DFT results

When a neutral Pt vacancy (next to 1 Ir, 2 Ni, 1 Pt and 6 Si) in IrPt2Ni5Si8 (Pm) (32-atom cell, from the pure elements) is calculated with DFT-LDA (remark: doubtful: it includes the strain energy of another functional's geometry), the E_f is 2.40 eV.

We ran GGA-PBE on a neutral Nb vacancy in TaNbO5 (Pm) (28-atom cell, from the pure elements) (remark: doubtful: it includes the strain energy of another functional's geometry) and found that its E_f is 14.59 eV.

We ran PBE+D3(BJ) on a neutral Se antisite on the S site (Se(S)) in ordered InSe0.5S0.5 (R3m, no. 160) (28-atom cell, from the pure elements) and found that its E_f is 0.22 eV.

We ran MACE-MPA-0 (machine-learned potential) on the neutral Sr vacancy (V(Sr)) in Sr2TiO4 (Immm, no. 71) (under -0.75% of biaxial strain in the (100) plane, 35-atom cell, from the pure elements) and found that its E_f is 7.14 eV.